* Fe2 Ni3 in R-3m, +0.75% equibiaxial strain in (0001): PBE net magnetization 1.39 Bohr magnetons per atom; vs lab value: unstrained Fe0.4Ni0.6 (alloy, Fm-3m): saturation moment per atom = 1.45 μB
* Ba2 Cu1 S3 in P-6: PW91 net magnetization 0.15 Bohr magnetons per atom